Cs2SrP2O7 (space group C2/c) was studied in r2SCAN, where its density of states effective mass for electrons equals 0.47 mₑ, its CB effective density of states at room temperature equals 8e+18 cm⁻³, its energy distance from the lowest conduction band to the next equals 0.89 eV, its effective mass (holes) equals 10 mₑ, its hole density-of-states effective mass equals 7.9 mₑ and its effective density of states in the valence band at room temperature equals 5.6e+20 cm⁻³.
PbMnPa2O8 (space group Cmmm) was studied in r2SCAN, where its density of states effective mass for electrons equals 2.0 mₑ, its CB effective density of states at room temperature equals 7e+19 cm⁻³, its energy offset of the next same-spin conduction band equals 0.84 eV, its effective mass (holes) equals 0.86 mₑ, its hole density-of-states effective mass equals 2.0 mₑ and its effective density of states in the valence band at room temperature equals 7.2e+19 cm⁻³.
Within r2SCAN, Y2MgRhO6 (space group P21/c) is found to have a density of states effective mass for electrons of 12 mₑ, a CB effective density of states at room temperature of 1e+21 cm⁻³, an energy offset of the next same-spin conduction band of 0.00 eV, an effective mass (holes) of 6.5 mₑ, a hole density-of-states effective mass of 8.8 mₑ and an effective density of states in the valence band at room temperature of 6.6e+20 cm⁻³.
Within r²SCAN+rVV10, C11H12N2O2 (space group P21) is found to have a density of states effective mass for electrons of 8.0 mₑ, a CB effective density of states at room temperature of 5.7e+20 cm⁻³, an energy distance from the lowest conduction band to the next of 0.00 eV, an effective mass (holes) of 4.0 mₑ, a hole density-of-states effective mass of 4.8 mₑ and an effective density of states in the valence band at room temperature of 2.6e+20 cm⁻³.
Within r2SCAN, KAlGeO4 (space group P63) is found to have a density of states effective mass for electrons of 0.47 mₑ, a CB effective density of states at room temperature of 8.1e+18 cm⁻³, an energy distance from the lowest conduction band to the next of 1.62 eV, an effective mass (holes) of 3.5 mₑ, a hole density-of-states effective mass of 6.4 mₑ and an effective density of states in the valence band at room temperature of 4.1e+20 cm⁻³.
Within r²SCAN+rVV10, C3H8ON2 (space group Fdd2) is found to have a density of states effective mass for electrons of 0.93 mₑ, a CB effective density of states at room temperature of 2.3e+19 cm⁻³, an energy distance from the lowest conduction band to the next of 0.65 eV, an effective mass (holes) of 2.7 mₑ, a hole density-of-states effective mass of 5.1 mₑ and an effective density of states in the valence band at room temperature of 2.9e+20 cm⁻³.
CaBi2SnO6 (space group R3) was studied in r2SCAN, where its density of states effective mass for electrons equals 2.2 mₑ, its CB effective density of states at room temperature equals 8.1e+19 cm⁻³, its energy distance from the lowest conduction band to the next equals 0.72 eV, its effective mass (holes) equals 11 mₑ, its hole density-of-states effective mass equals 18 mₑ and its effective density of states in the valence band at room temperature equals 1.9e+21 cm⁻³.
Within r2SCAN, Ba2Cu3O6 (space group P2/m) is found to have a density of states effective mass for electrons of 2.4 mₑ, a CB effective density of states at room temperature of 9.3e+19 cm⁻³, an energy offset of the next same-spin conduction band of 0.09 eV, an effective mass (holes) of 4.2 mₑ, a hole density-of-states effective mass of 5.2 mₑ and an effective density of states in the valence band at room temperature of 3e+20 cm⁻³.
C18H20N2O4S2 (space group P-1) was studied in r²SCAN+rVV10, where its density of states effective mass for electrons equals 3.3 mₑ, its CB effective density of states at room temperature equals 1.5e+20 cm⁻³, its energy distance from the lowest conduction band to the next equals 0.37 eV, its effective mass (holes) equals 2.1 mₑ, its hole density-of-states effective mass equals 3.0 mₑ and its effective density of states in the valence band at room temperature equals 1.3e+20 cm⁻³.
Within r2SCAN, strontium dioxide (space group C2/c) is found to have a density of states effective mass for electrons of 2.3 mₑ, a CB effective density of states at room temperature of 8.7e+19 cm⁻³, an energy distance from the lowest conduction band to the next of 1.18 eV, an effective mass (holes) of 3.7 mₑ, a hole density-of-states effective mass of 7.7 mₑ and an effective density of states in the valence band at room temperature of 5.4e+20 cm⁻³.
Na2CeMnS4 (space group Imma) was studied in r2SCAN, where its density of states effective mass for electrons equals 33 mₑ, its CB effective density of states at room temperature equals 4.7e+21 cm⁻³, its energy offset of the next same-spin conduction band equals 0.00 eV, its effective mass (holes) equals 1.5 mₑ, its hole density-of-states effective mass equals 3.0 mₑ and its effective density of states in the valence band at room temperature equals 1.3e+20 cm⁻³.
CaSc2Se4 (space group Fd-3m) was studied in r²SCAN+rVV10, where its density of states effective mass for electrons equals 1.1 mₑ, its CB effective density of states at room temperature equals 2.8e+19 cm⁻³, its energy distance from the lowest conduction band to the next equals 0.00 eV, its effective mass (holes) equals 2.1 mₑ, its hole density-of-states effective mass equals 6.1 mₑ and its effective density of states in the valence band at room temperature equals 3.8e+20 cm⁻³.
Within r2SCAN, ZrPdSn (space group F-43m) is found to have a density of states effective mass for electrons of 1.5 mₑ, a CB effective density of states at room temperature of 4.8e+19 cm⁻³, an energy distance from the lowest conduction band to the next of 0.90 eV, an effective mass (holes) of 0.76 mₑ, a hole density-of-states effective mass of 2.6 mₑ and an effective density of states in the valence band at room temperature of 1e+20 cm⁻³.
Within r2SCAN, CsGdCr2O8 (space group P-3m1) is found to have a density of states effective mass for electrons of 3.1 mₑ, a CB effective density of states at room temperature of 1.4e+20 cm⁻³, an energy offset of the next same-spin conduction band of 0.00 eV, an effective mass (holes) of 5.7 mₑ, a hole density-of-states effective mass of 7.1 mₑ and an effective density of states in the valence band at room temperature of 4.7e+20 cm⁻³.
Within r2SCAN, ordered ZnSiAs0.5P1.5 (space group C2) is found to have a density of states effective mass for electrons of 0.75 mₑ, a CB effective density of states at room temperature of 1.6e+19 cm⁻³, an energy distance from the lowest conduction band to the next of 0.18 eV, an effective mass (holes) of 0.40 mₑ, a hole density-of-states effective mass of 0.49 mₑ and an effective density of states in the valence band at room temperature of 8.5e+18 cm⁻³.
Within r²SCAN+rVV10, CaPtH2F8 (space group C2/m) is found to have a density of states effective mass for electrons of 16 mₑ, a CB effective density of states at room temperature of 1.5e+21 cm⁻³, an energy distance from the lowest conduction band to the next of 0.11 eV, an effective mass (holes) of 7.9 mₑ, a hole density-of-states effective mass of 8.2 mₑ and an effective density of states in the valence band at room temperature of 5.9e+20 cm⁻³.